First-principles data

crystal & symmetry & system & functional & remark & result & measured \\
\hline
tetragonal SnCdO$_2$ & P4/mmm & - & SCAN & doubtful: it includes the strain energy of another functional's geometry & enthalpy of formation -1.00 eV atom⁻¹ & - \\
monoclinic Y$_3$AlSc$_2$N$_6$ & P2/m & - & r2SCAN & - & m$_h$* (harmonic average over directions) 0.397 m0 & - \\
tetragonal NbTiCa$_2$O$_6$ & P4/mmm & fixed Pb$_2$TiNbO$_6$ cell & revTPSS & - & density of states within about 0.2 eV of the Fermi energy 0.208 states/eV per atom & - \\
WSe$_2$ & - & free-standing 2D crystal & PBEsol & - & electron affinity 3.47 eV & - \\
orthorhombic ordered Ge$_{0.25}$Si$_{0.75}$O$_2$ & Imm2 & - & LDA & doubtful: it includes the strain energy of another functional's geometry & enthalpy of formation -2.84 eV atom⁻¹ & - \\
hexagonal ZnS & P6$_3$mc & biaxially strained by +2% in the (0001) plane & PBEsol & - & m$_h$* (harmonic average over directions) 0.369 m0; elastic strain energy 6.803 meV atom⁻¹; half-trace of the in-plane stress tensor (compression negative) 2.994 GPa & unstrained ZnS (phase not stated): hole mass = 0.59 m_e \\
Ni7Al2Sn2 & P-6m2 & - & MACE-MPA-0 (machine-learned potential) & - & bulk elastic modulus 139 GPa & - \\
orthorhombic Bi$_3$Mn$_2$O$_7$ & Cmc2$_1$ & - & PBE+U & - & mean atomic volume 14.5 Å^3/atom & - \\